Simulation summary

AlTaO4 (aluminum tantalate) (space group I41md), (110) face, thickness t = 4.6 Å by vdW-DF-C09 => ionisation energy 8.03 eV
SnSi2 (space group C2/m) by PBE => unit-cell edge length a 13.63 angstrom, unit-cell edge length b 4.132 angstrom, c lattice constant 5.881 angstrom, crystal density 3.872 g cm⁻³, average nearest-neighbour interatomic distance 2.444 angstrom, β angle of the conventional unit cell 115.1 degrees